{"compound": "intermetallic Ru2Al3", "space_group": "I4/mmm", "system": "Sn diffusing by the vacancy mechanism, from Sn_Ru plus V_Ru, ground-state pair has Sn moved to the Al sublattice, rich-limit chemical potentials from the elements or vanishing vacancy formation energy, competing compounds neglected", "method": "RPBE on r²SCAN geometries", "remark": "the same calculation in r2SCAN missed its lab check; an upper bound; diffusion in real samples may be far faster", "activation energy of diffusion with equilibrium vacancies, Ru-rich [eV]": 5.10, "activation energy of diffusion with equilibrium vacancies, Al-rich [eV]": 3.42}
{"compound": "Au", "space_group": "Fm-3m", "system": "migration of the Au vacancy, self-diffusion", "method": "optB86b-vdW on r²SCAN geometries", "intrinsic diffusion activation energy (equilibrium vacancies) [eV]": 1.19}
{"compound": "intermetallic AuAl2", "space_group": "Fm-3m", "system": "vanadium diffusing by the vacancy mechanism, Al sublattice, paired with V_Al, rich limits at the elemental references or the onset of spontaneous vacancy formation, other compounds not considered", "method": "r2SCAN meta-GGA", "remark": "this method missed its lab check; diffusion in real samples may be far faster", "activation energy of diffusion with equilibrium vacancies, Au-rich [eV]": 2.01, "activation energy of diffusion with equilibrium vacancies, Al-rich [eV]": 2.74}
{"compound": "RuTi", "space_group": "Pm-3m", "system": "Sc migration by the vacancy mechanism, on Ti's site, paired with a vacancy of Ti, rich limits set by the pure elements or spontaneous vacancies, ignoring other compounds", "method": "r2SCAN meta-GGA", "remark": "this method missed its lab check; an upper bound; diffusion in real samples may be far faster", "activation energy of diffusion with equilibrium vacancies, Ru-rich [eV]": 4.81, "activation energy of diffusion with equilibrium vacancies, Ti-rich [eV]": 6.51}